DFT results

Compound & Space group & Case & Functional & Result \\
\hline
double perovskite LiLa2SbO6 & - & - & r²SCAN & density 6.48 g/cm³; energy above competing phases -11 meV/atom; cohesive energy 5.77 eV/atom \\
AgMnFeO4 & P2/m & - & r2SCAN+U & density 5.11 g/cm³; energy above competing phases 46 meV/atom \\
NiCrO3 & R-3 & - & r²SCAN & density 5.59 g/cm³; energy above competing phases 22 meV/atom; cohesive energy 5.10 eV/atom \\
MgIn & Pmma & spin polarisation off & r²SCAN & density 5.06 g/cm³; cohesive energy 2.17 eV/atom; states at Fermi level 0.32 per eV per atom \\
CsReF6 & P-1 & - & r²SCAN & density 5.02 g/cm³; energy above competing phases -59 meV/atom; cohesive energy 4.35 eV/atom \\
O3-NaTiO2 & - & - & r2SCAN+U+rVV10 & density 3.91 g/cm³; energy above competing phases -27 meV/atom \\
Rb2Sn2O3 & I213 & - & PBE & density 4.42 g/cm³; energy above competing phases -67 meV/atom; cohesive energy 3.88 eV/atom \\
KCo2S2 & I4/mmm & - & r²SCAN & density 3.98 g/cm³; energy above competing phases 17 meV/atom; cohesive energy 3.98 eV/atom; states at Fermi level 0.38 per eV per atom \\
RbPt2In2 & I4/mmm & spin polarisation off & r²SCAN & density 9.60 g/cm³; cohesive energy 3.79 eV/atom; states at Fermi level 0.46 per eV per atom \\
RuBrCl7 & C2 & - & r2SCAN+rVV10 & density 3.05 g/cm³; energy above competing phases 64 meV/atom; cohesive energy 2.38 eV/atom \\
TbCo2Si2 & I4/mmm & - & PBE & density 7.49 g/cm³; energy above competing phases -81 meV/atom; states at Fermi level 0.57 per eV per atom \\
Ca2Hf2Ge2O & I4/mmm & - & r²SCAN & density 6.78 g/cm³; energy above competing phases 139 meV/atom; cohesive energy 5.25 eV/atom; states at Fermi level 0.43 per eV per atom \\